First-principles data

ZnCoF6 (space group R-3), element: Co by r2SCAN+U => principal EFG component Vzz at Co 13.99 10²¹ V/m², asymmetry parameter of the electric field gradient at the cobalt site 0.00, CQ(⁵⁹Co) 142.05 MHz, highest ⁵⁹Co nuclear quadrupole resonance (NQR) frequency 30.44 MHz